Simulation summary

compound & symmetry & method & remark & ΔH$_{mix}$ relative to InAlN$_2$ (P3m1) and InGaN$_2$ (P3m1) [meV per atom] \\
\hline
In$_3$Al$_2$GaN$_6$ & No. 157 & PW91 & doubtful: it includes the strain energy of another functional's geometry & -1.508 \\